Calculated properties

## (0001) face of 4H-SiC with one hydrogen atom bonded to every surface silicon atom, etch step (*C)3SiH + Cl(g) → (*C)3Si• + HCl(g) (Cl• taking H), 0.98 nm² surface cell
r2SCAN+rVV10 results
remark: on the hexagonally stacked one of this polytype's two terraces
E_HOMO (slab, before reaction, vs. vacuum): -6.13 eV
slab conduction band minimum (CBM) including surface states, relative to vacuum, before reaction: -3.29 eV
slab HOMO energy vs. vacuum after reaction, with any gas-phase product removed: -5.37 eV
vacuum-aligned lowest unoccupied level of the product slab, free of gaseous products: -3.63 eV

## cleavage of the Si–O bond of Si(OH)3-OH by F⁻ in water, 2 additional explicit H₂O, etchant at 1 mol L⁻¹, associative reaction path
PBE0-D3(BJ)/SMD//B3LYP-D4 results
remark: this method missed its lab check; the change with temperature is unreliable
log10 of the Eyring rate constant per bond (s⁻¹) at 80 °C and 1 M etchant: 2.3

## ZrC [Fm-3m], Nb in solid solution, Δμ_i ≤ 0 and vacancy E_f ≥ 0 as the only bounds on the rich limits, no limits from other compounds
DFT-r2SCAN results
remark: not checked against measurements
equilibrium E_a for interstitial diffusion from the ground-state site, Zr-rich: 10.30 eV
equilibrium E_a for interstitial diffusion from the ground-state site, C-rich: 11.45 eV

## bare Rh(111) surface, surface Rh atom (bonded to 9 Rh, and to C of the adsorbate; level with the adsorbate-free surface's top heavy atom) beside intact adsorbed RuCp2, adsorbed at an areal density of 1.01/nm²
RPBE ΔSCF on r2SCAN+rVV10 geometries results
remark: its lab check passed, but had no case like this; partly dissociated, with a bond stretched by over 18%; at best metastable, as a reacted form is lower
Rh 3d5/2 binding energy (referenced to the Fermi level, calibrated to one measured line): 307.03 eV
binding energy offset of the rhodium 3d5/2 photoemission peak from the substrate's own peak: -0.19 eV

## one Cs atom on free-standing monolayer 1H-MoSe2 with one Mo vacancy
r2SCAN+rVV10 results
remark: not checked against measurements; assumes that the spin changes freely
permeation barrier across the sheet, referenced to the landing site: 4.80 eV

## Si DB (Si_3 back-bonded) near SiO2/Si0.75Ge0.25(001), with Si0.75Ge0.25 strained to Si, 0.8 Å into the Si0.75Ge0.25 from interface 2, total charge 0, reaction: Si-F → bare Si + F in a nearby bond
r2SCAN + transition-state theory with a kT/h prefactor results
remark: one path at one site in one model; the bonds that change differ from those named; the products have a lower arrangement; a lower spin state wasn't relaxed; not checked against measurements
common logarithm of the reverse rate per second at 125 °C: 9.9
common logarithm of the reverse rate per second at 400 °C: 11.4

## gaseous Se(SH), name: (sulfanyl)selenium
binary-encounter-Bethe (BEB) theory on G0W0 levels//ωB97X-D3(BJ) results
remark: not checked against measurements
total electron-impact ionization cross section at 10 eV: 0.233 Å²
total electron-impact ionization cross section at 12 eV: 0.969 Å²
total electron-impact ionization cross section at 15 eV: 2.42 Å²
total electron-impact ionization cross section at 20 eV: 4.60 Å²
total electron-impact ionization cross section at 30 eV: 7.22 Å²
total electron-impact ionization cross section at 50 eV: 8.77 Å²

## decomposition of surface-bound C2H6 to 2 surface-bound CH3 fragments on aluminum/ruthenium-terminated RuAl(110)
harmonic transition-state theory on r2SCAN+rVV10//rev-vdW-DF2 results
remark: the same calculation in rev-vdW-DF2 missed its lab check on barriers; only an estimate, as no saddle converged; the slab's lower magnetic state isn't used
log10 k_fwd (s⁻¹) at 200 °C: -9.9
log10 k_fwd (s⁻¹) at 300 °C: -6.1
log10 k_fwd (s⁻¹) at 400 °C: -3.4
log10(k_rev/s⁻¹) at 300 °C, per site at unit coverages: -6.3
log10 of the reaction probability per incident gas molecule at 300 °C: -17.0

## SiH2I/Si-terminated Mo3Si(110) with an Cl precoverage of 8.9 nm⁻², surface cell area 1.35 nm²
RPBE//rev-vdW-DF2 results
remark: the same calculation in rev-vdW-DF2 missed its lab check on clean surfaces; the layer rearranges into a higher form than its reference, and a lower one may exist; an adsorbed state may be short-lived
change in adsorbate binding energy from the clean surface (positive = weakened, negative = strengthened): 2.27 eV

## zircon (ZrSiO4), Al-Al pair (AlSi–AlSi), charge -1, spin 1/2, about Cs symmetry, nucleus: Zr with 8 O at 2.11 to 2.34 Å, 2.34 Å from the atom with the most spin
DFT-HSE06 results
remark: this charge is never the stable one; the isotropic part lacks core polarization
Zr-91 spin-dipolar hyperfine constant A_dip (A∥ = A_iso + 2A_dip): 0.35 MHz

## reaction Mo(N(CH3)2)4* → Mo(CH3NCH2)(N(CH3)2)3* + H* on Si-terminated tetragonal MoSi2(112) precovered with 4.8 CH3 per nm², surface cell area 1.65 nm²
RPBE//rev-vdW-DF2 results
remark: the barrier may be too high, as the path starts above the reactants' lowest state; the reactant is unbound in this method, so this means little
forward activation barrier from the adsorbed reactant: 3.72 eV

## amorphous InGaZnO4 with 6.9 OH per nm², O atom (in Cl2HOSi; bonded to H and Si; donating an H bond to O) of the adsorbed product of the step O-SiCl3* + H2O → O-SiCl2(OH)* + HCl (earlier: SiCl4 binds at O-H and loses Cl as HCl), coverage 0.86 per nm²
PBEsol ΔSCF on r2SCAN+rVV10 geometries results
remark: not checked against measurements; one small patch, and a learned potential made the glass; the surface is metastable, as it has a lower form; the product may have lower forms
oxygen 1s core-electron binding energy shift (ΔCEBE) from O bonded to 2 H in gaseous H2O: -3.13 eV

## surface reaction Al(CH2CHCH2)* ⟶ Al* + CH2CHCH2* over aluminum-terminated NiAl (100)
rev-vdW-DF2 results
remark: this method missed its lab check; the saddle has no imaginary mode on a rigid slab; the barrier may be too low, as DFT didn't follow the whole path
forward activation barrier from the adsorbed reactant: 0.30 eV

## amorphous ternary oxide containing indium and gallium in a mole ratio of 1 to 1, Ga atom (bonded to 4 O; to 5 O without the defect; 2.38 Å from the defect) at an O vacancy holding one H (charge +1; as H on metal; the missing O was bonded to 1 In and 2 Ga; nearest metals Ga at 1.9 Å, In at 2.2 Å, Ga at 2.4 Å, Ga at 2.9 Å and Ga at 3.5 Å)
DFT-r2SCAN results
remark: such values missed their lab check; a learned potential made the glass
⁷¹Ga quadrupole coupling C_Q (eQV_zz/h): -30.9 MHz
quadrupole asymmetry parameter η: 0.17

## TiCl* dissociation to Ti* + Cl* on Al-terminated Al3Ti(110) at a preadsorbed C density of 10.7 nm⁻², surface cell area 1.4 nm²
rev-vdW-DF2 results
remark: this method missed its lab check on clean surfaces' barriers; the surface itself rearranges; an adsorbed state may be short-lived; the layer has a lower arrangement that the search missed; may include a further rebuilding of the surface
forward activation barrier from the adsorbed reactant: 0.29 eV

## fluorinated α-Al2O3 (0001) surface with an F coverage of 15.3 nm⁻², reaction Al(CF3COO)2* + F* → Al vacancy + AlF(CF3COO)2(g) at a top Al atom (originally bonded to 3 O and 3 F), 1.37 nm² surface cell
rev-vdW-DF2//r2SCAN+rVV10 results
remark: not checked against measurements; a state may be metastable
energy cost of releasing the etch product from the surface into the gas phase: 2.18 eV

## amorphous In-Ga-Zn-O (In:Ga:Zn = 2:1:1), Ga atom (bonded to 4 O; to 5 O without the defect; 2.20 Å from the defect) at an O vacancy holding one H (charge +1; as H on metal; the missing O was bonded to 1 In and 2 Ga; nearest metals Ga at 1.7 Å, Ga at 2.2 Å, In at 2.3 Å, In at 3.0 Å and Zn at 3.4 Å)
DFT-r2SCAN results
remark: not checked against measurements; a learned potential made the glass; without the cell's charged background, about 0.2 eV higher per unit of positive charge; with the core hole its sign may differ
initial-state chemical shift of the Ga 1s binding energy from its mean in the defect-free film: -0.05 eV
initial-state Ga 1s core-level binding energy shift relative to the same atom in the defect-free structure: 0.25 eV

## OsAl [Pm-3m], Sc diffusing by the vacancy mechanism, substitutional on the Al site, paired with V_Al
RPBE on r2SCAN geometries results
remark: not checked against measurements; an upper bound; activation energies built on it missed their lab check
migration energy for three-dimensional diffusion: 3.75 eV
highest saddle-point energy for solute jumps, relative to the most stable solute–vacancy pair: 3.62 eV

## gas-phase dissociative electron attachment e⁻ + BMe2(OPh) → BMe2 + OPh⁻
PBE0-D3(BJ)//ωB97X-D3(BJ) results
remark: not checked against measurements
thermodynamic energy threshold E_thr at 0 K: 2.70 eV

## Cu2O [Pn-3m], C on Cu's site
DFT-HSE06 results
shortest C–O bond length, q = +2: 1.32 Å
Δr(C) from the lattice site, q = +2: 0.85 Å
Δr(C) from the lattice site, q = +1: 1.55 Å
shortest C–O bond length, q = -1: 1.21 Å
Δr(C) from the lattice site, q = -1: 0.44 Å

## amorphous ternary oxide containing indium and zinc in a mole ratio of 5 to 1, O atom (neighbours Zn at 1.97 Å (which has 4 O), In at 2.12 Å (6 O), In at 2.21 Å (6 O), In at 2.29 Å (3 O); 3.16 Å from the defect) at an O vacancy (charge 0; the missing O was bonded to 3 In; nearest metals In at 1.6 Å, In at 1.9 Å, In at 2.1 Å, In at 3.6 Å and In at 3.6 Å)
r2SCAN with a full core hole results
remark: such values missed their lab check; a learned potential made the glass
change in oxygen K-edge X-ray absorption onset energy from that of the same atom without the defect: -0.26 eV
shift in the center of gravity of the O K-edge absorption relative to the same atom without the defect: -0.09 eV

## an O vacancy near the interface of Si2N2O on Si(001), 1.8 Å into the amorphous Si2N2O from interface 2, at a site bonded to 2 Si, Fermi level at the VBM of Si, against O2 molecules
DFT-r2SCAN results
remark: one site in one model; the defect moves or rebonds away from this site; not checked against measurements
defect formation energy in charge state 0: 5.00 eV

## TiN(001)/m-HfO2(010)/TiN(001) stack with 3.7 extra O atoms per nm², O atom (bonded to 2 Hf at 1.97 to 2.12 Å and 1 La at 2.25 Å; bonded to the added La; 4.4 Å into the monoclinic HfO2(010) from the electrode's outer plane) at La on Hf's site (2.8 Å into the monoclinic HfO2(010) from the electrode's outer plane) in a stack
LAK ΔSCF on r2SCAN geometries results
remark: atoms' shifts narrowly missed their lab check; one small model of the interface; the shift's zero is unsure by a few tenths of an eV
binding-energy shift of the O 1s photoelectron line from its mean position in defect-free m-HfO2(010) at 3–5.5 Å from the metal: -0.83 eV

## CuAl2 [I4/mcm], freestanding 1.12-nm-thick (101)-oriented thin film, 18-atomic-layer slab, Al-terminated on both sides, unrelaxed spacing of 0.34 Å to the subsurface Cu layer, ordered F adlayer of 4.3 atoms/nm² on the top surface
RPBE on rescaled r2SCAN geometries results
remark: not checked against measurements; for the clean film: partly reconstructed from the ideal cut
energy of adsorption per fluorine atom from 1/2 F2, negative when bound, neglecting zero-point vibrations: -4.08 eV

## HCO adsorbed on Mo(110) precovered with 1.1 PhMe per nm², surface cell area 1.75 nm²
rev-vdW-DF2 results
shortest interfacial C–Mo bond, adsorbate C to surface Mo: 2.13 Å
shortest interfacial O–Mo bond, adsorbate O to surface Mo: 2.08 Å
C–H bond length in the adsorbate: 1.10 Å
C–O bond length in the adsorbate: 1.44 Å

## beta-Ga2O3 (C2/m) containing 1.6×10²¹ selenium atoms per cubic centimeter in place of 4.17% of its gallium atoms, r2SCAN cell dimensions of the dopant-free crystal, periodic neutral dopants on 4-coordinate sites with O ligands, local point group m, spin-orbit effects excluded
HSE06 on r2SCAN geometries results
remark: not checked against measurements; another form is close in energy, and other methods may prefer it
mean energy of the minority-spin Se p level in the conduction band (above the valence band edge): 6.16 eV
bottom of the minority-spin Se p level in the conduction band (above the valence band edge): 5.79 eV
top of the minority-spin Se p level in the conduction band (above the valence band edge): 6.46 eV
filling of the minority-spin Se p level in the conduction band: 0.0 %
share on Se of the minority-spin Se p level in the conduction band: 39 %

## bare Ta(110), surface Ta atom (bonded to H and 10 Ta, and to C and Al of the adsorbate; level with the adsorbate-free surface's top heavy atom) beside reacted AlMe2(OiPr) (split into C5H12AlO (on Ta) and H (on Ta)), coverage 0.81 per nm²
r2SCAN on r2SCAN+rVV10 geometries results
remark: other products may be lower
Ta Bader charge (ground state): 0.32 e
Q_Bader of Ta (final state, incl. core-hole charge): -0.53 e

## loss of one Cl atom from adsorbed IrCl(CO)3 to the Ir(111) surface, leaving Ir(CO)3* and Cl*, at a zinc precoverage of 15.5 atoms per nm², surface cell area 1.03 nm²
harmonic transition-state theory on optB88-vdW//rev-vdW-DF2 results
remark: the same calculation in rev-vdW-DF2 missed its lab check on clean surfaces' barriers; it may split as it lands; DFT didn't follow the whole path; may be too fast, as any rise to the separated fragments isn't counted
log10 k_fwd (s⁻¹) at 200 °C: 10.7
log10 k_fwd (s⁻¹) at 300 °C: 11.1
log10 k_fwd (s⁻¹) at 400 °C: 11.3

## ligand substitution [VO(H2O)5]²⁺ + H3SiO4⁻ ⇄ [VO(H3SiO4)(H2O)4]⁺ + H2O in aqueous medium, ligand, in any protonation state: silicate
PBE0-D3(BJ)/SMD//B3LYP-D4 with no outer waters results
remark: the same calculation in ωB97M-V/SMD missed its lab check; the method's mean absolute error on like measurements is 10.0 log units
log stability constant (log₁₀ K) at 25 °C: 18.4

## single Ir interstitial in borosilicate glass containing four B per 15 Si atoms, defect charge 0, energetically preferred site of each cell, arithmetic mean over cells
HSE06 on r2SCAN geometries results
remark: not checked against measurements; the glass is a bond-switching model
dissolution energy with respect to a free Ir atom: -1.63 eV

## interstitial O near the a-HfO2/a-InGaZnO4 interface, 1.1 Å deep in amorphous InGaZnO4 measured from interface 1, +2 state with 1 Hf, 1 O and 1 Zn neighbours, -2 state with 2 In and 1 Zn neighbours
DFT-HSE06 results
remark: one site in one model; includes a wider rearrangement of the stack; the defect moves or rebonds away from this site; not converged with the cell's size; this method missed its lab check; includes rebonding
ΔQ (+2/-1): 42.7 amu^½ Å

## added chlorine atom in amorphous Ti35Al15N50, results from individual cells averaged
DFT-r2SCAN results
remark: not checked against measurements; the glass itself settled at a saddle, which makes this unsure; a cell of the glass isn't fully settled; the settled glass's own saddles weren't calculated, which makes the barrier unsure; one hop may have a higher saddle; an unconverged hop may be higher; leaves out a cell with no converged saddle; a learned potential made the glass
quantum zero-point correction to the permeation activation energy from molecular Cl2 gas: 0.03 eV